Calculated properties

## SnPbGe<sub>2</sub> (100) surface [Pmn2<sub>1</sub>, no. 31], 8.8 Å slab
PBEsol results
remark: doubtful
density of states N(E) averaged over approximately E<sub>F</sub> ± 0.2 eV: 0.159 states/eV per atom

## ScVB<sub>2</sub> [Pmn2<sub>1</sub>, no. 31]
PBEsol results
density of states N(E) averaged over approximately E<sub>F</sub> ± 0.2 eV: 0.661 states/eV per atom

## GeBiTe2 [R-3m]
vdW-DF-cx results
density of states N(E) averaged over approximately E<sub>F</sub> ± 0.2 eV: 0.486 states/eV per atom
average electron speed at the Fermi level: 9.752 10⁵ m/s

## TiSnSSe<sub>3</sub> [Pm, no. 6], two-dimensional crystal, number of layers: 2
LDA results
density of states N(E) averaged over approximately E<sub>F</sub> ± 0.2 eV: 0.222 states/eV per atom